Computed values

Within r2SCAN+rVV10, a cubic HfO2(110)/ZrCoBi(110) junction is found to have a W_sep of 1.73 J/m², a shortest interatomic distance across the interface of 1.96 Å and an interface dipole Δ of -1.49 eV.